First-principles data

* BN [F-43m], Zn on B's site, charge -1, no free-carrier scattering, 1e20 defects/cm³: PBEsol (partly with r²SCAN force constants) + T-matrix and Boltzmann transport (remark: the same calculation in r2SCAN missed its lab check on dopants that give free carriers; the defect's scattering is probably a little low) ⟨τph-def⁻¹⟩ at 3 THz 0.76 ns⁻¹, ⟨τph-def⁻¹⟩ at 4 THz 3.8 ns⁻¹, ⟨τph-def⁻¹⟩ at 6 THz 190 ns⁻¹, ⟨τph-def⁻¹⟩ at 8 THz 220 ns⁻¹, ⟨τph-def⁻¹⟩ at 12 THz 65 ns⁻¹, ⟨τph-def⁻¹⟩ at 16 THz 97 ns⁻¹
* α-cristobalite SiO₂(101) with 4.9 Q³ silanols/nm², O atom (in a molecule with no bond to the surface; bonded to C; accepting 2 H bonds from O) of intact adsorbed CF3COOH, coverage 0.61 per nm²: r²SCAN on r²SCAN+rVV10 geometries ground-state Bader charge of O -1.20 e, O Bader charge (core-hole state, incl. hole charge) -0.68 e, adsorbate's uptake of Bader electrons in response to core ionisation (overstates the charge transfer) 0.10
* single S-for-Si substitution in the terminating Si plane of NiSi₂(111): RPBE on rescaled rev-vdW-DF2 geometries (remark: the same calculation in rev-vdW-DF2 missed its lab check on pure metals) E_sub (S from H₂S(g) − H₂(g), Si to Si(s)) 0.27 eV, E_seg (vs. equivalent site 4.6 Å deep, negative when this site is preferred) -1.37 eV
* perovskite-phase SrTiO₃ with Zr occupying 1 of the Ti sites in 4 formula units, (110) film clamped to the lattice of SrRuO3, space group P1, pseudocubic axes a ≤ b, single domain at 0 K and fixed strain: DFT-PBEsol (remark: the same calculation in r2SCAN+rVV10 missed its lab check; a very soft mode makes the permittivity uncertain normal to the film; for one orientation of the dopants; the cell is polar, so this may be a frozen ferroelectric's response; omits the quantum motion that keeps real SrTiO3 non-polar) lowest principal static dielectric constant 68.4, intermediate principal static dielectric constant 76.7, max. principal static k-value 111
* O at the Σ3 (112) coherent twin (symmetric tilt about [11̄0]) in bcc Mo, interstitial, 8.22 solute atoms per nm²: LAK + Landauer transport (remark: the same calculation in r2SCAN missed its lab check on pure metals' clean boundaries; may not be converged) change in specific resistance relative to the clean grain boundary 0.591 fΩ m², resistance–area product (RA) 1.27 fΩ m², average electron reflection coefficient 59.4 %, conductance per area from the Landauer formula 0.4683 ×10¹⁵ S/m²
* reaction Ru(hfac)2* → Ru(hfac)* + hfac* on Ru(0001), hfac: hexafluoroacetylacetonate: harmonic transition-state theory on r²SCAN+rVV10//rev-vdW-DF2 (remark: the same calculation in rev-vdW-DF2 missed its lab check on barriers) log10 of the forward rate constant in s⁻¹ at 200 °C 1.7, log10 of the forward rate constant in s⁻¹ at 300 °C 3.9, log10 of the forward rate constant in s⁻¹ at 400 °C 5.4, base-10 logarithm of the per-site reverse rate constant in s⁻¹ at 300 °C and unit coverages 6.6
* rearranged form of bare monoclinic HfO2(001), after replacing 11.4 O per nm² by 2 F each, removal of one surface atom as HfF4(g), 1.05 nm² cell: RPBE//r²SCAN+rVV10 (remark: not checked against measurements; a rebuilt layer, which a real surface needn't reach; an upper bound) removal energy at the easiest site found, with any ligands taken from the surface 2.98 eV
* a-InGaZnO₄ (cooling rate 3 K/ps), Ga atom (bonded to 4 O; 2.39 Å from the defect) at interstitial H (charge -1; as H on metal; nearest metals Ga at 1.7 Å, Zn at 1.9 Å, Ga at 2.4 Å, Ga at 2.6 Å and Ga at 3.2 Å): DFT-r2SCAN (remark: such values missed their lab check; a learned potential made the glass; usually not the lowest form at this charge) ⁷¹Ga NMR quadrupolar coupling parameter C_Q 30.7 MHz, asymmetry ηQ of the quadrupole coupling tensor 0.43
* gaseous HfCl(NH2), name: amidochlorohafnium: binary-encounter-Bethe (BEB) theory on Hartree-Fock orbitals with an ωB97M-V threshold (remark: not checked against measurements; Hartree-Fock's electronic state may differ from DFT's; the spin-orbit correction may lower a closed shell slightly too much) total ionization cross section at an incident electron energy of 50 eV 10.6 Å², total ionization cross section at an incident electron energy of 70 eV 10.8 Å², total ionization cross section at an incident electron energy of 100 eV 10.2 Å², total ionization cross section at an incident electron energy of 200 eV 7.84 Å², total ionization cross section at an incident electron energy of 500 eV 4.52 Å², total ionization cross section at an incident electron energy of 1000 eV 2.72 Å²
* Si₃N₄ on (001) silicon, N atom (bonded to 3 Si at 1.74 to 1.76 Å; 5.9 Å from the defect's centre; 0.8 Å into the amorphous Si3N4 from the interface) at a Si vacancy with added 2 H (charge -1; spin moment 1 μB; 4.3 Å into the Si from the interface) in a stack: PBEsol ΔSCF on HSE06 geometries (remark: atoms' shifts narrowly missed their lab check; one small model of the interface) N 1s core-level shift in the initial-state approximation, relative to the average for atoms inside the amorphous Si₃N₄ in the absence of the defect -0.29 eV, final-state contribution to the N 1s core-level shift relative to the mean line inside defect-free amorphous Si₃N₄ -0.16 eV
* F on O's site in amorphous In-Ga-Zn oxide (In:Ga:Zn = 3:1:2), charge +1, as a fluoride ion, with F bonded to In at 2.14 Å, In at 2.16 Å, In at 2.26 Å: DFT-r2SCAN (remark: a learned potential made the glass) highest local vibrational mode frequency of the defect (harmonic, frozen host) 426 1/cm, Bader partial charge on that fluorine -0.78 e
* gaseous Si(O)HBr, name: bromohydridooxosilicon: r²SCAN-D4//ωB97X-D3(BJ) (remark: the ion is at best metastable) adiabatic ionization energy (AIE) 10.38 eV
* CaSi [Cmcm], V_Ca: r²SCAN + dilute-defect thermodynamics with r²SCAN vibrations (remark: this method missed its lab check on diffusion in compounds; uses lower magnetic states in which it wasn't relaxed) log₁₀ of the thermal-equilibrium defect concentration per lattice site at 400 °C at exact stoichiometry -10.0, log10 ceq (per lattice site) at 400 °C, Ca-rich by 0.2 at.% -17.6, log10 ceq (per lattice site) at 400 °C, Si-rich by 0.2 at.% -3.6
* TaB [Cmcm]: r²SCAN + Boltzmann transport (remark: this method missed its lab check) ρph along the a axis at 373 K 15.7 μΩ·cm, b-axis phonon-limited resistivity at 373 K 10.9 μΩ·cm, c-axis phonon-limited resistivity at 373 K 10.5 μΩ·cm, direction-averaged phonon-limited resistivity at 373 K 12.0 μΩ·cm
* aqueous [Co(C3H4N2)(H2O)5]³⁺, octahedral, quintet, ligand bound by 1 ring N, protonated at ring N; ligand, in any protonation state: imidazole: B3LYP-D4/C-PCM with no outer waters (remark: a ligand is largely a radical, so the oxidation state is only formal; a species may have a lower form) Co–N(ring) bond length 2.140 Å, distance from Co to the nearest coordinated water oxygen 2.109 Å, longest Co–OH2 bond length 2.128 Å
* zinc blende Ge₀.₅Si₀.₅, P_Ge, with the pure elements as reservoirs: r²SCAN with HSE06 band edges (remark: not checked against measurements) formation energy with the Fermi level at midgap 0.21 eV, energetically most favorable charge state, Fermi level halfway between VBM and CBM 1 e